Computed values

Q: What does r2SCAN+rVV10 give for anatase TiO2 with 1 Gd for Ti and 1 F for O in 16 formula units (lowest arrangement found, stress-free) (remark: this method missed its lab check; the rutile cell can't hold a distortion that may lower it; these methods wrongly put other TiO2 phases below rutile)?
A: The energy relative to the rutile phase is -8.3 meV per formula unit.

Task: estimate the DD-PBE0 on HSE06 geometries result for a complex of Zr on the Hf site and Sn on the Hf site in monoclinic hafnium(IV) oxide (charge -1, spin 1/2, about C1 symmetry, nucleus: O with 3 Hf at 2.12 to 2.19 Å and 1 Sn at 2.31 Å, 2.31 Å from the atom with the most spin) (remark: this charge is never the stable one).
Answer: isotropic ¹⁷O hyperfine coupling a -103 MHz, axial ¹⁷O hyperfine coupling b (A∥ = a + 2b) -12.0 MHz, quadrupole coupling eQVzz/h of ¹⁷O -0.84 MHz and net spin on the atom (in its Voronoi cell) 0.093 electrons